Calculated properties

CaHfZrIr2 [I-4m2] by MS1 => electronic density of states near the Fermi level (within about 0.4 eV) 0.606 states/eV per atom, E_mix (ref. CaHf2Ir2 and CaZr2Ir2, both I4/mmm) 2.118 meV atom⁻¹